Calculated properties

Formula; Space group; Case; Functional; Remark; Result
interstitial germanium near the interface of a HfO2/SiO2 stack on Si0.75Ge0.25(001) strained to the Si lattice; -; 0.9 Å into the Si0.75Ge0.25 from interface 4, the lower (001) face of Si0.75Ge0.25 against SiO2, bonded to 3 O at charge +2, bonded to 2 Si at charge -1; r2SCAN; "one site in one model; one charge is only metastable; the same calculation in HSE06 missed its lab check"; "energy of the +1/0 transition level relative to the valence-band edge of Si0.75Ge0.25 -0.78 eV; energy of the 0/-1 transition level relative to the valence-band edge of Si0.75Ge0.25 1.35 eV"
Au at the coincidence interface of Mo(110) with TiN(001); -; one solute atom per 0.84 nm², matched at 12:10 surface cells, rotated by 26.2°, TiN strained by -1.9% and -4.1%; PBEsol; "the same calculation in r2SCAN missed its lab check; an idealized interface, with no sites tried inside the TiN; the fracture surfaces are metastable"; Rice-Wang embrittlement energy per solute atom, signed negative for embrittlers and positive for cohesion enhancers, solute ending up on the Mo fracture surface -1.20 eV
c-silicon; -; Au(Si)–Cr(i) pair, charge -1, spin 2, about Cs symmetry, nucleus: Si with 4 Si at 2.32 to 2.36 Å, 4.83 Å from the atom with the most spin; DD-PBE0 on HSE06 geometries; sensitive to the k-mesh; integrated spin magnetization in the atom's Voronoi volume 0.032 electrons
baddeleyite-type hafnia; -; S(O)–Li(i) pair, charge +1, on the O site with 3 Hf at 2.04 to 2.14 Å, atom: Hf with 6 O at 2.03 to 2.41 Å, 1 S at 2.37 Å and 1 Li at 2.49 Å, 2.4 Å from the defect; HSE06 ΔSCF on r2SCAN geometries; "such values missed their lab check, which had only other elements; the frozen core may make Hf's shifts 10 to 20% too large"; binding-energy shift of the Hf 4f photoemission peak from its position in the defect-free material -0.09 eV
a shorted capacitor of polar (Pca21) ZrO2 (001) between NiO2-ended LaNiO3(001) electrodes; -; 8 cation planes thick, cubic perovskite LaNiO3 strained to fit the film, abrupt single-domain model, polarization counted from cubic fluorite; RPBE on r2SCAN+rVV10 geometries; "the same calculation in HSE06 missed its lab check; the electrode is strained by up to 5.7%; an electrode reconstructed; sensitive to spin; carriers spilled into the film in r2SCAN+rVV10, so barriers and fields reflect a pinned band edge, not the interface"; "n-type SBH (polarization away from the interface) 3.83 eV; φ_Bn at the interface where P points from the film into the electrode 3.81 eV; hole barrier height for polarization directed away from the interface 0.12 eV; E_F − E_V at the interface that the polarisation points towards 0.15 eV"
thermal ALD of CuAl on Al/Cu-terminated η2-CuAl(001) (axes b < c < a) from Cu(P(CH3)3)Cp, then AlH3(N(CH3)3); -; doses: 10 Pa for 2 s then 100 Pa for 10 s, with 5 s purges; a mean-field microkinetic model on RPBE//rev-vdW-DF2 (worse than guessing on published processes); "this model missed its lab check; the precursor already loosens a ligand as it lands; the model has no sink for the precursor's carbon, so any that stays limits growth; the cycles deposit an excess of the co-reactant's metal, off the film's composition; the co-reactant alone keeps depositing its own metal"; "net GPC (Al, 100 °C) 1300 atoms/nm²; net GPC (Cu, 100 °C) 4.1 atoms/nm²"
gaseous AlH(NH3); -; name: amminehydridoaluminium; G0W0@ωB97X-D3(BJ)//ωB97X-D3(BJ); -; binding energy of the occupied level numbered 1 from the HOMO, degenerate sets counted once 6.9 eV
monoclinic gallium(III) oxide; -; In(Ga)–O(i) pair, charge -1, spin 1/2, on the Ga site with 6 O at a mean 2.00 Å, about C1 symmetry, nucleus: Ga with 5 O at 1.85 to 2.10 Å, 2.1 Å from the atom with the most spin, mean of 2 alike; r2SCAN on HSE06 geometries; "this charge is never the stable one; the isotropic part lacks core polarization; in a test radical the isotropic part was over 25% off the all-electron value"; "⁶⁹Ga isotropic hyperfine coupling -72.7 MHz; axial hyperfine coupling constant b of ⁶⁹Ga (with A∥ = a + 2b) -1.46 MHz"
amorphous In-Zn oxide (In:Zn = 1:2); -; "In atom (with a share of the trapped electrons; neighbours O at 2.18, 2.18 and 2.24 Å; nearest metal Zn at 2.56 Å; 1.91 Å from the defect) at an O vacancy holding one H (charge -1; as H on metal; the missing O was bonded to 2 In and 2 Zn; nearest metals Zn at 1.9 Å, In at 1.9 Å, Zn at 2.4 Å, In at 2.6 Å and Zn at 3.0 Å)"; r2SCAN; "not checked against measurements; a learned potential made the glass; it may ionize in a larger cell; metals trap two of the electrons, and in HSE06 such forms are almost never as stable as charge +1; without the cell's charged background, about 0.2 eV higher per unit of positive charge; with the core hole its sign may differ"; "In 1s binding energy shift in the initial-state approximation, relative to the In mean in the pristine film 0.12 eV; initial-state In 1s core-level binding energy shift relative to the same atom in the defect-free structure 0.23 eV"
bare, unpassivated (111) Cu2O; -; "surface O atom (bonded to 2 Cu, and to Si of the adsorbate; 0.8 Å above the adsorbate-free surface's top heavy atom) beside reacted trisilylamine (split into H8NSi3 (on Cu and O) and H (on Cu)), coverage 0.81 per nm²"; r2SCAN on r2SCAN+rVV10 geometries; "another termination may be more stable; the surface is metastable, as it has a lower form; other products may be lower"; "atoms-in-molecules (AIM) charge on O in the ground state -1.42 e; O Bader charge (core-hole state, incl. hole charge) -0.86 e"
TaN; P-6m2; Ca migration by the vacancy mechanism, on Ta's site, paired with a vacancy of Ta; optB86b-vdW on r2SCAN geometries; "not checked against measurements; a structure wasn't relaxed in its final electronic state"; impurity–vacancy binding energy (positive if attractive) 0.85 eV
monoclinic zirconium dioxide; P21/c; Sn(Zr) center, net spin 0 μB at charge 0 and 1 μB at charge -1; HSE06; one charge is never the lowest (negative U); "trap level E_t − E_v (0/-) 4.63 eV; trap depth E_c − E_t (0/-) 0.66 eV"